| Crystal | System | Functional | Remark | Result |
|---|---|---|---|---|
| amorphous Ta2O5 with 4.7 OH/nm² | reaction Ru(tmm)(CO)3 → Ru(tmm)(CO)2* + CO (Ru(tmm)(CO)3 = tricarbonyl(trimethylenemethane)ruthenium) at a full inhibitor layer of aniline (bound by aniline + OH* → C6H6N* + H2O; 3.9 per nm²), surface cell area 1.27 nm², p = 10 Pa | transition-state theory on HSE06-D3(BJ)//r2SCAN+rVV10 | not checked against measurements; from a constrained structure, not a true saddle; one patch of a glass that a learned potential made; the final products' energy is unknown; the slab has a lower form; with estimated vibrations | log10 of the net rate per site in s⁻¹, ignoring competing reactions (150 °C) -44.6; log10 of the net rate per site in s⁻¹, ignoring competing reactions (250 °C) -36.3; log10 of the net rate per site in s⁻¹, ignoring competing reactions (350 °C) -30.6 |
| Ru (0001), bare | reaction Ti(NMe2)4 → C8H23N4Ti* + H* (by C-H scission; Ti(NMe2)4 = tetrakis(dimethylamido)titanium) at a full inhibitor layer of butanethiol (bound by BuSH → C4H9S* + ½ H2; 5.7 per nm²), less one molecule per cell,, surface cell area 1.57 nm², p = 10 Pa | transition-state theory on optB88-vdW//r2SCAN+rVV10 | not checked against measurements; a product has no bond to the surface, and might desorb; an unconfirmed saddle; assumes that the H is carried off; with estimated vibrations | log10 of the net rate per site in s⁻¹, ignoring competing reactions (150 °C) -21.9; log10 of the net rate per site in s⁻¹, ignoring competing reactions (250 °C) -19.0; log10 of the net rate per site in s⁻¹, ignoring competing reactions (350 °C) -17.0 |
| bare TiN(100) | reaction RuO4 → RuO3* + O* at a full inhibitor layer of benzenethiol (bound by PhSH → C6H5S* + ½ H2; 2.8 per nm²), less one molecule per cell,, 1.78 nm² cell, gas at 10 Pa | transition-state theory on optB88-vdW//r2SCAN+rVV10 | not checked against measurements; from a constrained structure, not a true saddle; other bonds change too; the inhibitors move aside, over an unknown barrier; with estimated vibrations | log10 of the net rate per site in s⁻¹, ignoring competing reactions (150 °C) 4.3; log10 of the net rate per site in s⁻¹, ignoring competing reactions (250 °C) 4.3; log10 of the net rate per site in s⁻¹, ignoring competing reactions (350 °C) 4.2 |
| W (110), bare | reaction Hf(OiPr)4 → Hf(OiPr)3* + OiPr* (Hf(OiPr)4 = tetraisopropoxohafnium) at a full inhibitor layer of bis(dimethylamino)dimethylsilane (bound by SiMe2(NMe2)2 → SiC4H12N* + C2H6N*; 1.3 per nm²), surface cell area 1.48 nm², p = 10 Pa | transition-state theory on optB88-vdW//r2SCAN+rVV10 | not checked against measurements; from a constrained structure, not a true saddle; the inhibitors move aside, over an unknown barrier; the product can fall back, so it assumes a further step that takes 1 s; with estimated vibrations | log10 of the net rate per site in s⁻¹, ignoring competing reactions (150 °C) -22.7; log10 of the net rate per site in s⁻¹, ignoring competing reactions (250 °C) -21.8; log10 of the net rate per site in s⁻¹, ignoring competing reactions (350 °C) -21.3 |
| amorphous Si3N4 with 4.3×10¹⁴ cm⁻² NH2 and 4.3×10¹⁴ cm⁻² NH | reaction [C4H10O3Si]H* + Hf(NMe2)4 → [C4H10O3Si]Hf(NMe2)3* + HNMe2 (Hf(NMe2)4 = tetrakis(dimethylamido)hafnium) at a full inhibitor layer of butyltrihydroxysilane (bound by Si(nBu)(OH)3 + NH2* → SiC4H11O3* + NH3; 3.4 per nm²), surface cell area 1.16 nm², p = 10 Pa | transition-state theory on ωB97M-V//r2SCAN+rVV10 | not checked against measurements; its edge-sharing tetrahedra may be unusually reactive; one patch of a glass that a learned potential made; the slab has a lower form; with estimated vibrations | log10 of the net rate per site in s⁻¹, ignoring competing reactions (150 °C) -2.7; log10 of the net rate per site in s⁻¹, ignoring competing reactions (250 °C) -3.5; log10 of the net rate per site in s⁻¹, ignoring competing reactions (350 °C) -4.0 |
| amorphous SiO2 with 4.1 OH/nm² | reaction [C2H3O2]* + WF6 → F* + [C2H3O2]WF5 at a full inhibitor layer of acetic acid (bound by AcOH + OH* → C2H3O2* + H2O; 3.4 per nm²), surface cell area 1.45 nm², p = 10 Pa | transition-state theory on rev-vdW-DF2//r2SCAN+rVV10 | not checked against measurements; an unconfirmed saddle; one patch of a glass that a learned potential made; the slab has a lower form; with estimated vibrations | log10 of the net rate per site in s⁻¹, ignoring competing reactions (250 °C) -12.3; log10 of the net rate per site in s⁻¹, ignoring competing reactions (400 °C) -9.8; log10 of the net rate per site in s⁻¹, ignoring competing reactions (550 °C) -8.2 |
| Cu (111), bare | reaction HfCp(NMe2)3 → Hf(C5H5)(NMe2)2* + NMe2* (HfCp(NMe2)3 = (cyclopentadienyl)tris(dimethylamido)hafnium) at a full inhibitor layer of pyrrole (bound by pyrrole → C4H4N* + ½ H2; 4.0 per nm²), surface cell area 1.48 nm², p = 10 Pa | transition-state theory on r2SCAN+rVV10 | not checked against measurements; a product has no bond to the surface, and might desorb; an unconfirmed saddle; the inhibitors move aside, over an unknown barrier; the product can fall back, so it assumes a further step that takes 1 s; with estimated vibrations | log10 of the net rate per site in s⁻¹, ignoring competing reactions (150 °C) -13.4; log10 of the net rate per site in s⁻¹, ignoring competing reactions (250 °C) -11.9; log10 of the net rate per site in s⁻¹, ignoring competing reactions (350 °C) -11.7 |
| amorphous Al2O3 with 7.2 OH/nm² | reaction Mo(cht)(CO)3 → Mo(cht)(CO)2* + CO (Mo(cht)(CO)3 = tricarbonyl(cycloheptatriene)molybdenum), surface cell area 1.11 nm², p = 10 Pa | transition-state theory on HSE06-D3(BJ)//r2SCAN+rVV10 | r2SCAN+rVV10 missed its lab check on sticking probabilities; one patch of a glass that a learned potential made; the slab has a lower form | log10 of the net rate per site in s⁻¹, ignoring competing reactions (150 °C) -6.3; log10 of the net rate per site in s⁻¹, ignoring competing reactions (250 °C) -5.5; log10 of the net rate per site in s⁻¹, ignoring competing reactions (350 °C) -4.9; log10 of the net rate per site in s⁻¹, ignoring competing reactions (450 °C) -4.5 |
| amorphous HfO2 with 6.7 OH per nm² | reaction O-H* + Hf(OtBu)4 → O-Hf(OtBu)3* + tBuOH (Hf(OtBu)4 = tetrakis(tert-butoxo)hafnium) at a full inhibitor layer of butanethiol (bound by BuSH + OH* → C4H9S* + H2O; 3.3 per nm²), less one molecule per cell,, 1.19 nm² cell, gas at 10 Pa | transition-state theory on ωB97M-V//r2SCAN+rVV10 | not checked against measurements; an unconfirmed saddle; crowded by its periodic images; one patch of a glass that a learned potential made; the separated products may be too high; with estimated vibrations | log10 of the net rate per site in s⁻¹, ignoring competing reactions (150 °C) 4.1; log10 of the net rate per site in s⁻¹, ignoring competing reactions (250 °C) 3.0; log10 of the net rate per site in s⁻¹, ignoring competing reactions (350 °C) 1.5 |
| bare Mo(110) | reaction Mo(NMe2)4 → Mo(NMe2)3* + NMe2* (Mo(NMe2)4 = tetrakis(dimethylamido)molybdenum) at a full inhibitor layer of (dimethylamino)trimethylsilane (bound by SiMe3(NMe2) → SiC5H14N* + ½ H2; 2.0 per nm²), 1.54 nm² cell, gas at 10 Pa | transition-state theory on optB88-vdW//r2SCAN+rVV10 | not checked against measurements; a structure isn't fully relaxed; from a constrained structure, not a true saddle; the final products' energy is unknown; the inhibitors move aside, over an unknown barrier; the top may be a constrained point on the way into the layer; with estimated vibrations | log10 of the net rate per site in s⁻¹, ignoring competing reactions (150 °C) -39.1; log10 of the net rate per site in s⁻¹, ignoring competing reactions (250 °C) -32.6; log10 of the net rate per site in s⁻¹, ignoring competing reactions (350 °C) -28.1 |
| amorphous WO3 slab with a surface OH density of 4.1 per nm², modeling the native oxide on tungsten | reaction O-H* + HfI4 → O-HfI3* + HI, surface cell area 1.46 nm², p = 10 Pa | transition-state theory on r2SCAN+rVV10 | this method missed its lab check on sticking probabilities; one patch of a glass that a learned potential made | log10 of the net rate per site in s⁻¹, ignoring competing reactions (150 °C) 4.0; log10 of the net rate per site in s⁻¹, ignoring competing reactions (250 °C) 3.9; log10 of the net rate per site in s⁻¹, ignoring competing reactions (350 °C) 3.5; log10 of the net rate per site in s⁻¹, ignoring competing reactions (450 °C) 3.0 |
| (0001) face of 4H-SiC with a single OH on every outermost silicon | reaction Mo(CO)6 → Mo(CO)5* + CO, surface cell area 0.98 nm², p = 10 Pa | transition-state theory on rev-vdW-DF2//r2SCAN+rVV10 | this method missed its lab check on sticking probabilities; on the hexagonally stacked one of this polytype's two terraces | log10 of the net rate per site in s⁻¹, ignoring competing reactions (150 °C) -14.7; log10 of the net rate per site in s⁻¹, ignoring competing reactions (250 °C) -11.8; log10 of the net rate per site in s⁻¹, ignoring competing reactions (350 °C) -9.8; log10 of the net rate per site in s⁻¹, ignoring competing reactions (450 °C) -8.3 |
| Pt (111), bare | reaction HfCp2Cl2 → C10H9Cl2Hf* + H* (by C-H scission; HfCp2Cl2 = dichlorobis(cyclopentadienyl)hafnium), surface cell area 1.07 nm², p = 10 Pa | transition-state theory on r2SCAN+rVV10 | this method missed its lab check on sticking probabilities; a lower path may exist; a lower, reacted state exists; assumes that the H is carried off; its electronic state is in doubt; with estimated vibrations | log10 of the net rate per site in s⁻¹, ignoring competing reactions (150 °C) 4.1; log10 of the net rate per site in s⁻¹, ignoring competing reactions (250 °C) 4.1; log10 of the net rate per site in s⁻¹, ignoring competing reactions (350 °C) 4.0; log10 of the net rate per site in s⁻¹, ignoring competing reactions (450 °C) 4.0 |
| Cu2O(100) slab with 5.6 bridge-bonded OH per nm² (native Cu oxide model) | reaction O-H* + Ru(tmm)(CO)3 → O-Ru(CO)3(tmm·H)* (Ru(tmm)(CO)3 = tricarbonyl(trimethylenemethane)ruthenium), surface cell area 1.43 nm², p = 10 Pa | transition-state theory on r2SCAN+rVV10 | this method missed its lab check on sticking probabilities; the product can fall back, so it assumes a further step that takes 1 s; with estimated vibrations | log10 of the net rate per site in s⁻¹, ignoring competing reactions (150 °C) -7.2; log10 of the net rate per site in s⁻¹, ignoring competing reactions (250 °C) -8.5; log10 of the net rate per site in s⁻¹, ignoring competing reactions (350 °C) -9.3; log10 of the net rate per site in s⁻¹, ignoring competing reactions (450 °C) -9.9 |